Computed values

Experimentally, Na2HfCl6 (phase not stated) has a formation enthalpy of -1857 kJ/mol (298 K). When Na2HfCl6 (R-3) is calculated with HSE06+D3, the ΔHf is -2.10 eV/atom. Experiment gives YCrO3 (Pnma) a bulk modulus of 208.4 GPa. When YCrO3 (Pnma) is calculated with r2SCAN+U, the compression modulus is 207 GPa. When Mo2NbB4 (Immm) is calculated with r²SCAN, the ΔHf is -0.62 eV/atom. We ran r²SCAN on HfCo2Al5 (I4/mmm) and found that its compression modulus is 137 GPa. We ran r²SCAN on LiPbI3 (R-3) and found that its computed smallest valence-to-conduction band separation at the same k-point is 3.30 eV. We ran r²SCAN on an AlZr3N(130) slab (Cmcm) and found that its vacuum work function is 3.73 eV. When Ni3Fe2 (I4/mmm) is calculated with r²SCAN, the ΔHf is -0.08 eV/atom. We ran r²SCAN on the (001) surface of NiPdSi2 (P21/m) (no spin) and found that its vacuum work function is 4.59 eV. We ran r²SCAN on Ni9Sr2Sb (Cmmm) and found that its compression modulus is 122 GPa. We ran HSE06 on GaSb3O6 (Cmc21) and found that its computed energy band gap is 4.07 eV. When a Ta11BiCa8O38(001) slab (P2) is calculated with r²SCAN (remark: may be polar), the E_surf is 1.07 J/m2. When titanium monophosphide (F-43m) is calculated with r²SCAN, the magnetic moment is 0.00 Bohr magnetons per atom.